{"formula": "ZnCsCl3", "sg": "C2/m, no. 12", "xc": "r²SCAN + SOC", "spin-orbit-induced spin splitting in the valence band [meV]": 0.00, "linear spin-splitting coefficient for holes [eV Å]": 0.00, "conduction band spin-splitting energy [meV]": 0.00, "conduction band spin splitting parameter α_c [eV Å]": 0.00}
{"formula": "CoPd2Al8", "sg": "C2/m", "xc": "r2SCAN", "ω_p [eV]": 4.58, "Fermi velocity v_F (rms) [×10⁵ m/s]": 6.91, "ρ·λ [×10⁻¹⁶ Ω m²]": 17.7, "minimum plasma frequency [eV]": 3.96, "maximum plasma energy ħω_p [eV]": 5.48, "best-axis ρλ [×10⁻¹⁶ Ω m²]": 13.3}
{"formula": "AlCu2LaSi", "sg": "P4/nmm, no. 129", "xc": "r2SCAN", "atomic volume [Å³/atom]": 18}
{"formula": "Ga2PdRhLa", "sg": "P4/nmm, no. 129", "xc": "r2SCAN", "unscreened intraband plasma energy [eV]": 4.03, "minimum unscreened ħω_p over polarizations [eV]": 3.08, "energy of the lowest-lying plasmon [eV]": 12.94, "−ε_1/ε_2 at 633 nm": 0.30, "solar absorptivity of the opaque material [%]": 38, "daylight transmission at 10 nm thickness [%]": 30}
{"formula": "WVNbTa", "sg": "Pmmm, no. 47", "xc": "r2SCAN", "V-projected spin moment magnitude from a calculation with spin-orbit coupling [μB]": 1.44}
{"formula": "GdNiSi2", "sg": "Cmcm", "xc": "r2SCAN", "B_0 [GPa]": 128}
{"formula": "AlV2Nb", "sg": "P4/mmm, no. 123", "xc": "r2SCAN", "formation energy per atom [eV per atom]": -0.3}
{"formula": "EuRb3Si2O7", "sg": "P63/mmc, no. 194", "xc": "r2SCAN", "formation energy per atom [eV per atom]": -2.8}
{"formula": "NaCaMn2H2P3O12", "sg": "C2/c, no. 15", "xc": "r²SCAN+U", "effective mass m_n* for electrons 11° away from the a axis [mₑ]": 0.48, "effective electron mass in the b direction [mₑ]": 0.49, "effective electron mass at 11° to the ab-plane normal [mₑ]": 0.52}
{"formula": "C7H4O2ClF", "sg": "P-1, no. 2", "xc": "HSE06", "calculated E_g [eV]": 4.3}
{"formula": "Dy2Na3SbTe6", "sg": "C2/m, no. 12", "xc": "r²SCAN+rVV10", "electron DOS mass m_de [mₑ]": 2.4, "N_c at 300 K [cm^-3]": 9e+19, "E_CB2 − E_CB1 [eV]": 0.03, "hole effective mass m_p* [mₑ]": 0.96, "m*_DOS,h [mₑ]": 3.2, "N_v at 300 K [cm^-3]": 1.5e+20}
{"formula": "La4PSe3", "sg": "Cmmm, no. 65", "xc": "r²SCAN+rVV10", "C44 [GPa]": 24.8, "C55 [GPa]": 81.3, "C66 [GPa]": 24.5}